Computed values

At the r2SCAN level, Y2O6S in C2/c, monoclinic shows a low-frequency dielectric constant of 13.3. According to r2SCAN, AlCa2SbO6 in P21/c, monoclinic has a low-frequency dielectric constant of 14.7.